Computed values

transition-state theory on rev-vdW-DF2//r2SCAN+rVV10 gives Hf(NO3)4 adsorbed on a full inhibitor layer of acetic acid (bound by AcOH + OH* → C2H3O2* + H2O; 6.7 per nm²) on a-HfO₂ with a surface OH coverage of 6.7 per nm² (A = 1.19 nm² per cell) (remark: not checked against measurements; one patch of a glass that a learned potential made; with estimated vibrations) an Arrhenius activation energy E_a,des for desorption of the intact molecule, T = 250 °C of 1.38 eV, a log10(k_des/s⁻¹) for molecular desorption at 150 °C of 3.3, a log10(k_des/s⁻¹) for molecular desorption at 250 °C of 6.5 and a log10(k_des/s⁻¹) for molecular desorption at 350 °C of 8.6.
transition-state theory on r2SCAN+rVV10 predicts that the reaction Mn(iPr-amd)2 → Mn(iPr-amd)* + iPr-amd* (Mn(iPr-amd)2 = bis(N,N'-diisopropylacetamidinato)manganese) on clean TiN(100) surface (cell footprint 1.78 nm², gas pressure set to 10 Pa) (remark: this method missed its lab check on sticking probabilities; from a constrained structure, not a true saddle; with estimated vibrations) has an activation energy of the reaction from the adsorbed state, from the local Arrhenius slope at 250 °C of 1.15 eV, a base-10 logarithm of the Arrhenius A factor for reaction from the adsorbed precursor state in s⁻¹ at 250 °C of 14.9, a log10(k/s⁻¹) from the adsorbed state at 250 °C of 3.9, a log10 of the reverse rate constant in s⁻¹ at 250 °C of 2.4 and a log10 of the forward turnover frequency in s⁻¹ at 250 °C, neglecting the reverse reaction of 3.7.
transition-state theory on optB88-vdW//r2SCAN+rVV10 predicts that dicarbonyl(cyclopentadienyl)cobalt adsorbed on a full inhibitor layer of acetylacetone (enol) (bound by Hacac → C5H7O2* + ½ H2; 2.7 per nm²) on pristine Cu(111) (A = 1.48 nm² per cell) (remark: not checked against measurements; the inhibitors move aside, over an unknown barrier; with estimated vibrations) has an Arrhenius activation energy E_a,des for desorption of the intact molecule, T = 250 °C of 0.49 eV, a log10(k_des/s⁻¹) for molecular desorption at 150 °C of 11.8 and a log10(k_des/s⁻¹) for molecular desorption at 250 °C of 13.0.
r2SCAN+rVV10 predicts that the reaction Mo(NtBu)2(NMe2)* + H2 → MoH(NtBu)(NHtBu)(NMe2)* on Cu2O(100) with 5.6 bridging OH per nm² (a model of copper's native oxide), carrying the product of O-H* + Mo(NtBu)2(NMe2)2 → O-Mo(NtBu)2(NMe2)* + HNMe2 (A = 1.43 nm² per cell) has a Bader charge of the reacting Mo atom at the transition state of 2.27 e and a Bader charge of the reacting N atom at the transition state of -1.14 e.
transition-state theory on ωB97M-V//r2SCAN+rVV10 predicts that SiHCl3 adsorbed on Ge(100)-(2×1), with one H on each dimer atom (1.28 nm² cell) (remark: not checked against measurements) has a log10(k_des/s⁻¹) for molecular desorption at 150 °C of 12.3.
RPBE//r2SCAN+rVV10 gives RuO4 adsorbed on clean CoSi₂(111) surface with Si-Co-Si trilayer termination (A = 1.10 nm² per cell) (remark: not checked against measurements) a molecular adsorption energy, E(surface + molecule) − E(surface) − E(molecule) of -3.58 eV.
transition-state theory on rev-vdW-DF2//r2SCAN+rVV10 predicts that H2 adsorbed on amorphous MoO3 with 4.1 OH per nm² (a model of molybdenum's native oxide), carrying the product of O-H* + MoO2(acac)2 → O-MoO2(acac)* + Hacac (cell footprint 1.46 nm², gas pressure set to 10 Pa) (remark: not checked against measurements; one patch of a glass that a learned potential made; the precursor's own reaction is doubtful) has a log10(equilibrium coverage) of the molecularly adsorbed species at 250 °C, as a fraction of sites and with reactions neglected of -7.1.
rev-vdW-DF2//r2SCAN+rVV10 predicts that bis(ethylcyclopentadienyl)ruthenium adsorbed on a full inhibitor layer of butanethiol (bound by BuSH → C4H9S* + ½ H2; 6.1 per nm²) on pristine W(110) (A = 1.48 nm² per cell) (remark: not checked against measurements) has a molecular adsorption energy, E(surface + molecule) − E(surface) − E(molecule) of -0.40 eV.
optB88-vdW//r2SCAN+rVV10 predicts that bis(cyclopentadienyl)nickel adsorbed on a full inhibitor layer of aniline (bound by aniline → C6H6N* + ½ H2; 1.9 per nm²) on pristine Ru(0001) (A = 1.57 nm² per cell) (remark: not checked against measurements) has a molecular adsorption energy, E(surface + molecule) − E(surface) − E(molecule) of -0.95 eV.
transition-state theory on optB88-vdW//r2SCAN+rVV10 predicts that triisobutylaluminium adsorbed on a full inhibitor layer of (dimethylamino)trimethylsilane (bound by SiMe3(NMe2) + H* → SiC3H9* + C2H7N; 0.7 per nm²) on methylated amorphous SiO2 (a model of SiOCH), with 2.8 Si-CH3 and 1.4 OH per nm² (1.45 nm² cell) (remark: not checked against measurements; one patch of a glass that a learned potential made; the slab may have a lower form; with estimated vibrations) has an Arrhenius activation energy E_a,des for desorption of the intact molecule, T = 250 °C of 1.10 eV, a log10(k_des/s⁻¹) for molecular desorption at 150 °C of 6.3, a log10(k_des/s⁻¹) for molecular desorption at 250 °C of 8.9 and a log10(k_des/s⁻¹) for molecular desorption at 350 °C of 10.6.
optB88-vdW//r2SCAN+rVV10 predicts that the reaction SnCl4 → SnCl3* + Cl* on Si(100)-2×1:H, with a single H on every dimer atom (A = 1.18 nm² per cell) (remark: r2SCAN+rVV10 missed its lab check on barriers; an approximate top, which may be no true saddle) has an E_TS − E_IS, with the adsorbed state as initial state (IS) of 1.15 eV and a TS energy relative to separated reactants of 0.64 eV.
transition-state theory on r2SCAN+rVV10 predicts that MoCl5 adsorbed on a full inhibitor layer of octylphosphonic acid (bound by OctPO3H2 → OctPO3H2*; 4.5 per nm²) on a-Al₂O₃ with a surface OH coverage of 7.2 per nm² (cell footprint 1.11 nm², gas pressure set to 10 Pa) (remark: not checked against measurements; one patch of a glass that a learned potential made; the reference layer relaxed to a lower form; the slab has a lower form; with estimated vibrations) has a log10(equilibrium coverage) of the molecularly adsorbed species at 400 °C, as a fraction of sites and with reactions neglected of -10.0.
r2SCAN+rVV10 predicts that bis(acetylacetonato)dicarbonylruthenium adsorbed on a-TiO₂ with a surface OH coverage of 4.1 per nm² (A = 1.46 nm² per cell) (remark: a lower, reacted state exists; one patch of a glass that a learned potential made) has a shortest distance from the molecule's O to the surface's H of 1.68 Å, a percentage elongation of the most stretched Ru-O bond of the adsorbate of 3 % and a net Bader charge of the adsorbed molecule of 0.05 e.
transition-state theory on optB88-vdW//r2SCAN+rVV10 predicts that the reaction Ru(PhEt)(Et-chd) → Ru(PhEt)* + Et-chd* (Ru(PhEt)(Et-chd) = (1-ethyl-1,4-cyclohexadiene)(ethylbenzene)ruthenium) on bare Co(0001) (1.47 nm² cell, gas at 10 Pa) (remark: r2SCAN+rVV10 missed its lab check on sticking probabilities; from a constrained structure, not a true saddle; the adsorbed molecule has a nearly broken bond; with estimated vibrations) has an activation energy of the reaction from the adsorbed state, from the local Arrhenius slope at 250 °C of 1.01 eV and a log10(k/s⁻¹) from the adsorbed state at 250 °C of 5.0.
transition-state theory on r2SCAN+rVV10 (no better than guessing on published processes) gives the initial uptake of dicarbonyl(cyclopentadienyl)cobalt with no inhibitor on clean Cu(111) vs. SiOCH modelled as methylated a-SiO₂ with 2.8 Si-CH₃/nm² and 1.4 OH/nm² (partial pressure of the precursor: 10 Pa) (remark: this method missed its lab check on sticking probabilities; first steps on ideal surfaces, not a film's selectivity; one patch of a glass that a learned potential made; the slab may have a lower form; this approach missed its lab check on selectivity; uptake on Cu(111) may be too high) a log10 of the relative uptake rate on Cu(111) versus SiOCH at 150 °C of 19.3.
rev-vdW-DF2//r2SCAN+rVV10 predicts that an inhibitor layer of aniline (bound by aniline → C6H6N* + ½ H2) on O-precovered Mo(110) (θ = 0.5 ML, threefold hollows, 2×1 structure) (A = 1.82 nm² per cell) (remark: r2SCAN+rVV10 missed its lab check on layers' densities and losses) has a reaction energy per additional molecule on increasing the coverage from 0 to 0.6 nm⁻² of -1.21 eV.